With DFT-HSE06, we obtain for V_O near the a-Al2O3/a-InGaZnO4 interface (1.6 Å into the amorphous InGaZnO4 from interface 2, total charge 0, reaction: the O vacancy + H2 → 2 H on its cations) (remark: one path at one site in one model; not checked against measurements) an E_a (forward) of 1.34 eV, a reverse energy barrier of 0.98 eV and a reaction energy of 0.35 eV.

Calculations on monoclinic (P21/c) HfO2 with Se on 6.25% of the anion sites (fully relaxed Hf32O60Se4 supercell) with DFT-r2SCAN (remark: not checked against measurements) yield a shortest lattice parameter of the pseudocubic cell of 5.239 Å, an intermediate edge length of the pseudocubic cell of 5.264 Å and a largest of the three pseudocubic cell lengths of 5.325 Å.

Calculations on the reaction Ru(cyclo[CH2CHCHCHCHCH])(CO)3* → Ru(CO)3* + cyclo[CH2CHCHCHCHCH]* on Ru/Si-terminated CsCl-type RuSi(110) with r2SCAN+rVV10//rev-vdW-DF2 (remark: this method puts whole depositions too far uphill) yield a reaction energy with each species adsorbed separately of -0.79 eV.

With HSE06 ΔSCF on r2SCAN geometries, we obtain for an O atom (of a hydroxyl; neighbours Ga at 1.93 Å (which has 3 O), In at 2.09 Å (5 O), In at 2.62 Å (6 O); H at 1.012 Å; 1.01 Å from the defect) at interstitial H (charge -1; as a hydroxyl; nearest metals Ga at 2.5 Å, In at 2.6 Å, In at 2.8 Å, In at 2.8 Å and In at 3.1 Å) in amorphous InGaZnO4 of low density (5.24 g/cm³) (remark: a learned potential made the glass; metals trap two of the electrons, and in HSE06 such forms are almost never as stable as charge +1; without the cell's charged background, about 0.2 eV higher per unit of positive charge) a ΔE_B(O 1s) with respect to the pristine-film O average of 1.19 eV.

With PBE0-D3(BJ)//ωB97X-D3(BJ), we obtain for gaseous GaMe2(iPr) (name: isopropyldimethylgallium) (remark: not checked against measurements; the ion is at best metastable) an EA_adiab of -0.01 eV and a negative-ion vertical detachment energy of 0.74 eV.

With ωB97X-D3(BJ), we obtain for the gas-phase reaction HfCpCl3 + Si(OH)(NH2)3 → Hf(OSi(NH2)3)Cl3 + CpH (second reactant: a molecular model of a silanol on nitride; surface modeled: silicon nitride) (remark: another of the model's groups binds in the highest saddle, which may lie too low) a singlet TS entropy relative to isolated reactants (T = 298 K, p = 1 bar) of -221.8 J/(mol K) and a zero-point energy of the singlet transition state relative to the separated reactants of -7.6 kJ/mol.

Calculations on one Ar atom in HfO2 (amorphous) (in the ring of 4 Hf and 4 O forming one cell's limiting constriction, whose centre lies 1.78 Å from the nearest atom of the undistorted network, shortest contact 2.40 Å for Ar···O) with r2SCAN+rVV10 (remark: not checked against measurements; a learned potential made the glass; bonds of the glass change; a lower path may be missing) yield an activation energy of permeability (peak of the lowest-barrier path across the glass, gas-phase reference) of 5.18 eV, an activation energy for diffusion, from the most stable site to the top of the easiest path through the glass of 3.60 eV and a ΔE_ZPE for the barrier to permeation of 0.04 eV.

With PBE0-D3(BJ), we obtain for gaseous Al(iPr)Cl2 a R(Al-C), central atom-ligand of 1.950 Å, a R(Al-Cl), central atom-ligand of 2.093 Å, a partial charge on the central Al from IAO population analysis of 1.04 e and a Bader charge of the central Al atom of 2.32 e.